Computed values

crystal	space group	system	theory	remark	mean outward shift of the defect site's first shell of neighbours [Å]	largest shift of a host atom [Å]
V7Ru	Im-3m	neutral point defect Va_V (next to 2 Ru and 6 V), periodic cell with 32 atoms	r²SCAN	-	-0.083	0.104
NaTbS2	R-3m	neutral point defect Vac_Tb, periodic cell with 28 atoms	PBEsol	-	0.191	0.211
Sr2OsO6	P-3	neutral point defect Vac_O, periodic cell with 27 atoms	r²SCAN	-	0.199	0.888
Ge2SSe	Cm	neutral point defect Vac_Se (site 2 of 4), periodic cell with 48 atoms	PBEsol	-	-0.134	0.260
IrCu8	I4/mmm	neutral point defect Ir_Cu (next to 11 Cu and 1 Ir), periodic cell with 27 atoms	r²SCAN	-	0.025	0.041
HBiSe2O6	Cmc2_1	neutral point defect Vac_O (site 3 of 4), periodic cell with 60 atoms	rVV10	-	-0.271	1.332
Sc2In2GaN5	R-3m	neutral point defect Sc_In, periodic cell with 30 atoms	HSE06	-	-0.036	0.057
CuPbAsO4	P-1	neutral point defect Vac_O (site 1 of 4), periodic cell with 28 atoms	r²SCAN	-	-0.229	0.245
Pb4Sn3S7	Imm2	neutral point defect Vac_Pb (site 3 of 4), periodic cell with 28 atoms	r²SCAN	-	0.062	0.363
Hf2ZrTiO8	C2/m	neutral point defect Vac_Hf, periodic cell with 36 atoms	PBEsol	-	0.185	0.617
PtGe2	P-1	neutral Pt-on-Ge antisite (site 1 of 2), 36-atom cell	r²SCAN	-	0.003	0.417
IrPd2Zn5	I4/mmm	neutral point defect Pd_Ir, periodic cell with 32 atoms	r²SCAN	-	0.028	0.038
MnFeGa	I4mm	neutral point defect Mn_Ga, periodic cell with 27 atoms	PBEsol	doubtful	-0.024	0.046
Sc8GeAs5	I-4	neutral point defect Vac_As (site 2 of 2), periodic cell with 28 atoms	r²SCAN	-	0.031	0.121
Ca3CoRhO6	R-3c	neutral Co vacancy, 44-atom cell	r²SCAN	-	0.217	0.241
MgAu6In	P-6m2	neutral point defect Vac_Au (site 1 of 2), periodic cell with 24 atoms	r²SCAN	-	-0.059	0.128